Simulation summary

Crystal; System; Theory; Remark; Result
unsupported 6-cation-layer Hf0.5Zr0.5O2 (001) slab cleaved from the antipolar Pbca phase; indexed on a 10.0 × 5.2 × 5.1 Å cell, Hf and Zr in alternate planes, with 2 × (O replaced by NH) on each face per 53 Å² cell; r²SCAN+rVV10; "not checked against measurements; sensitive to the arrangement of H; the k-mesh can miss a band edge"; "ionisation energy I (mean of top and bottom faces) 6.51 eV; electron affinity χ (two-surface average) 2.78 eV; theoretical bandgap energy (counting any surface states) 3.74 eV"
freestanding (100)-oriented film of θ-phase Al2O3 (C2/m, 6 cation layers thick); indexed on a 11.8 × 2.9 × 5.6 Å cell, 2×1 cell, with 1 × (O replaced by 2 Cl) on each face per 33 Å² cell; r²SCAN+rVV10; "the same calculation in HSE06 missed its lab check; the k-mesh can miss a band edge"; bulk-referenced ionization potential (average of the two surfaces) 9.59 eV
a free-standing (111) film of 6 cation layers cut from polar orthorhombic (Pca21) HfO2; polar axis c, with 1 × (OH⁻ added on the positive face and H⁺ added on the negative face), doped with 1 Si for Hf per 45 Å² cell, dopants in the outermost cation layer at the polarization's negative face; r²SCAN+rVV10; "not checked against measurements; includes a lasting rearrangement of the host; sensitive to the arrangement of H; the k-mesh can miss a band edge"; "surface ionization energy at the positive end of the polarization 6.51 eV; ionisation potential at the negatively polarised face 6.85 eV; depth of the conduction band minimum below the vacuum level of the positive polar face 2.39 eV; electron affinity of the negative polar surface 2.73 eV; theoretical bandgap energy (counting any surface states) 4.12 eV"
unsupported (001) nanosheet comprising 6 cationic layers of m-Hf0.5Zr0.5O2 (P21/c); Hf and Zr in alternate planes, 2×1 cell, bare, doped with 1 Si for Hf per 53 Å² cell, dopants in the middle layers; one-shot HSE06 on r²SCAN+rVV10 orbitals and geometries; "not checked against measurements; the k-mesh can miss a band edge"; "vacuum level minus VBM at the face whose vacuum level was higher before doping 8.57 eV; ionisation potential at the surface with the lower vacuum level before doping 8.13 eV; EA of the face with the higher vacuum level before doping 3.29 eV; electron affinity at the face with the lower vacuum level before doping 2.85 eV; theoretical bandgap energy (counting any surface states) 5.28 eV"
free-standing Hf0.5Zr0.5O2 slab (parent phase: tetragonal P42/nmc, orientation: (101), cation layers: 6); indexed on a 3.6 × 3.6 × 5.2 Å cell, Hf and Zr in alternate planes, 1×2 cell, bare, doped with 2 Y for Hf and 1 O vacancy per 90 Å² cell, dopants in the middle layers; r²SCAN+rVV10; "not checked against measurements; the k-mesh can miss a band edge"; "vacuum level minus VBM at the face whose vacuum level was higher before doping 7.18 eV; ionisation potential at the surface with the lower vacuum level before doping 7.09 eV; EA of the face with the higher vacuum level before doping 2.87 eV; electron affinity at the face with the lower vacuum level before doping 2.78 eV; theoretical bandgap energy (counting any surface states) 4.31 eV"
unsupported (101) nanosheet comprising 8 cationic layers of orthorhombic Pca21-ZrO2; polar axis c, with 1 × (O replaced by NH) on each face per 37 Å² cell; r²SCAN+rVV10; "not checked against measurements; it may have no barrier to the lower form; sensitive to the arrangement of H; only metastable; the k-mesh can miss a band edge"; "surface ionization energy at the positive end of the polarization 4.59 eV; electron affinity of the negative polar surface 3.41 eV; theoretical bandgap energy (counting any surface states) 2.77 eV"
unsupported (001) nanosheet comprising 6 cationic layers of m-HfO2 (P21/c); 2×1 cell, bare, doped with 1 La for Hf and 1 F for O per 53 Å² cell, dopants in the second cation layer; one-shot HSE06 on r²SCAN+rVV10 orbitals and geometries; "not checked against measurements; includes a lasting rearrangement of the host; the k-mesh can miss a band edge"; "ionization potential (IP) at the face nearest the dopants 8.25 eV; ionization energy at the surface far from the dopants 8.02 eV; χ (dopant-side surface) 3.02 eV; electron affinity E_ea of the film face away from the dopants 2.78 eV; theoretical bandgap energy (counting any surface states) 5.23 eV"
isolated TiO2(101) slab of 6 cation layers cleaved from bulk anatase (I41/amd); 2×1 cell, bare, doped with 1 N for O and 1 F for O per 39 Å² cell, dopants in the outermost cation layer; one-shot HSE06 on r²SCAN+rVV10 orbitals and geometries; "not checked against measurements; the k-mesh can miss a band edge"; "ionization potential (IP) at the face nearest the dopants 7.89 eV; ionization energy at the surface far from the dopants 7.98 eV"
unsupported (001) nanosheet comprising 6 cationic layers of m-ZrO2 (P21/c); 2×1 cell, bare, doped with 2 Gd for Zr and 1 O vacancy per 54 Å² cell, dopants in the outermost cation layer; r²SCAN+rVV10; "not checked against measurements; the k-mesh can miss a band edge; 4f levels left out"; "ionization potential (IP) at the face nearest the dopants 6.61 eV; ionization energy at the surface far from the dopants 7.84 eV; χ (dopant-side surface) 2.62 eV; electron affinity E_ea of the film face away from the dopants 3.85 eV; theoretical bandgap energy (counting any surface states) 3.99 eV"
unsupported (001) nanosheet comprising 6 cationic layers of m-Hf0.5Zr0.5O2 (P21/c); Hf and Zr in alternate planes, 2×1 cell, bare, doped with 2 In for Hf and 1 O vacancy per 53 Å² cell, dopants in the second cation layer at the face with the lower vacuum level before doping; one-shot HSE06 on r²SCAN+rVV10 orbitals and geometries; "not checked against measurements; includes a lasting rearrangement of the host; the k-mesh can miss a band edge"; "vacuum level minus VBM at the face whose vacuum level was higher before doping 8.78 eV; ionisation potential at the surface with the lower vacuum level before doping 8.66 eV; EA of the face with the higher vacuum level before doping 4.05 eV; electron affinity at the face with the lower vacuum level before doping 3.93 eV; theoretical bandgap energy (counting any surface states) 4.73 eV"
a free-standing (101) film of 6 cation layers cut from tetragonal (P42/nmc) ZrO2; indexed on a 3.6 × 3.6 × 5.2 Å cell, with 2 H2O taken up on each face, doped with 2 Y for Zr and 1 O vacancy per 45 Å² cell, dopants in the second cation layer; one-shot HSE06 on r²SCAN+rVV10 orbitals and geometries; "not checked against measurements; includes a lasting rearrangement of the host; sensitive to the arrangement of H; the k-mesh can miss a band edge"; "ionization potential (IP) at the face nearest the dopants 6.93 eV; ionization energy at the surface far from the dopants 7.69 eV; χ (dopant-side surface) 1.39 eV; electron affinity E_ea of the film face away from the dopants 2.16 eV; theoretical bandgap energy (counting any surface states) 5.53 eV"
(11-20) slab in vacuum with 10 cation layers cleaved from bulk wurtzite ZnO (space group P6_3mc); with 1 × (O replaced by 2 Cl) on each face per 29 Å² cell; r²SCAN+rVV10; "the same calculation in HSE06 missed its lab check; the k-mesh can miss a band edge"; bulk-referenced ionization potential (average of the two surfaces) 6.54 eV
a free-standing (-111) film of 6 cation layers cut from monoclinic (P21/c) Hf0.5Zr0.5O2; Hf and Zr in alternate planes, bare, doped with 2 Sm for Hf and 1 O vacancy per 44 Å² cell, dopants in the middle layers; one-shot HSE06 on r²SCAN+rVV10 orbitals and geometries; "not checked against measurements; the k-mesh can miss a band edge; 4f levels left out"; "ionization potential (IP) at the face with the higher vacuum level 7.64 eV; ionization potential (IP) at the face with the lower vacuum level 7.11 eV; electron affinity of the surface with the higher vacuum level 3.01 eV; depth of the conduction band minimum below the lower of the two surface vacuum levels 2.48 eV; theoretical bandgap energy (counting any surface states) 4.63 eV"
a free-standing (100) film of 6 cation layers cut from polar orthorhombic (Pca21) HfO2; polar axis c, 1×2 cell, bare, doped with 1 Ta for Hf and 1 N for O per 51 Å² cell, dopants in the outermost cation layer; r²SCAN+rVV10; "not checked against measurements; the k-mesh can miss a band edge"; "ionization potential (IP) at the face nearest the dopants 7.41 eV; ionization energy at the surface far from the dopants 7.67 eV; χ (dopant-side surface) 3.57 eV; electron affinity E_ea of the film face away from the dopants 3.83 eV; theoretical bandgap energy (counting any surface states) 3.84 eV"
unsupported (001) nanosheet comprising 6 cationic layers of orthorhombic Pca21-ZrO2; polar axis c, 1×2 cell, with 2 × (OH⁻ added on the positive face and H⁺ added on the negative face), doped with 1 La for Zr and 1 interstitial H per 53 Å² cell, dopants in the outermost cation layer at the polarization's positive face; r²SCAN+rVV10; "not checked against measurements; sensitive to the arrangement of H; the k-mesh can miss a band edge"; "surface ionization energy at the positive end of the polarization 6.34 eV; ionisation potential at the negatively polarised face 5.71 eV; depth of the conduction band minimum below the vacuum level of the positive polar face 2.32 eV; electron affinity of the negative polar surface 1.70 eV; theoretical bandgap energy (counting any surface states) 4.01 eV"
a free-standing (10-10) film of 6 cation layers cut from wurtzite (P63mc) GaN; 2×1 cell, bare, doped with 1 Y for Ga per 33 Å² cell, dopants in the outermost cation layer; r²SCAN+rVV10; "not checked against measurements; the k-mesh can miss a band edge"; "ionization potential (IP) at the face nearest the dopants 3.64 eV; ionization energy at the surface far from the dopants 5.93 eV; χ (dopant-side surface) 1.86 eV; electron affinity E_ea of the film face away from the dopants 4.15 eV; theoretical bandgap energy (counting any surface states) 1.78 eV"
a free-standing (001) film of 6 cation layers cut from monoclinic (P21/c) ZrO2; 2×1 cell, bare, doped with 1 Mg for Zr and 1 O vacancy per 54 Å² cell, dopants in the outermost cation layer; one-shot HSE06 on r²SCAN+rVV10 orbitals and geometries; "not checked against measurements; the k-mesh can miss a band edge"; "ionization potential (IP) at the face nearest the dopants 8.01 eV; ionization energy at the surface far from the dopants 8.58 eV; χ (dopant-side surface) 2.77 eV; electron affinity E_ea of the film face away from the dopants 3.34 eV; theoretical bandgap energy (counting any surface states) 5.24 eV"
unsupported 6-cation-layer slab model of the (100) surface of cubic fluorite CeO2 (Fm-3m); at +2% biaxial strain, bare; HSE06 on r²SCAN+rVV10 geometries; "not checked against measurements; the k-mesh can miss a band edge"; "ionisation energy I (mean of top and bottom faces) 7.79 eV; electron affinity χ (two-surface average) 4.75 eV; theoretical bandgap energy (counting any surface states) 3.04 eV"
unsupported ultrathin film of rutile-phase SnO2 (P42/mnm) consisting of 6 cation planes parallel to (110); 2×1 cell, bare; r²SCAN+rVV10; "the same calculation in HSE06 missed its lab check; the k-mesh can miss a band edge"; bulk-referenced ionization potential (average of the two surfaces) 8.28 eV
unsupported (001) nanosheet comprising 6 cationic layers of m-HfO2 (P21/c); 2×1 cell, bare, doped with 1 Ce for Hf per 53 Å² cell, dopants in the outermost cation layer; r²SCAN+rVV10; "not checked against measurements; the k-mesh can miss a band edge"; "ionization potential (IP) at the face nearest the dopants 6.68 eV; ionization energy at the surface far from the dopants 7.40 eV; χ (dopant-side surface) 5.09 eV; electron affinity E_ea of the film face away from the dopants 5.81 eV; theoretical bandgap energy (counting any surface states) 1.59 eV"
unsupported (001) nanosheet comprising 6 cationic layers of m-ZrO2 (P21/c); 2×1 cell, bare, doped with 1 Al for Zr and 1 F for O per 54 Å² cell, dopants in the second cation layer; one-shot HSE06 on r²SCAN+rVV10 orbitals and geometries; "not checked against measurements; the k-mesh can miss a band edge"; "ionization potential (IP) at the face nearest the dopants 8.82 eV; ionization energy at the surface far from the dopants 8.86 eV; χ (dopant-side surface) 3.27 eV; electron affinity E_ea of the film face away from the dopants 3.31 eV; theoretical bandgap energy (counting any surface states) 5.55 eV"
a free-standing (0001) film of 7 cation layers cut from wurtzite (P63mc) GaN; 2×2 cell, with 3 × (OH⁻ added on the positive face and H⁺ added on the negative face), doped with 1 Sc for Ga per 35 Å² cell, dopants in the outermost cation layer at the polarization's positive face; one-shot HSE06 on r²SCAN+rVV10 orbitals and geometries; "not checked against measurements; sensitive to the arrangement of H; the k-mesh can miss a band edge"; "surface ionization energy at the positive end of the polarization 5.80 eV; ionisation potential at the negatively polarised face 4.66 eV; depth of the conduction band minimum below the vacuum level of the positive polar face 2.74 eV; electron affinity of the negative polar surface 1.60 eV; theoretical bandgap energy (counting any surface states) 3.06 eV"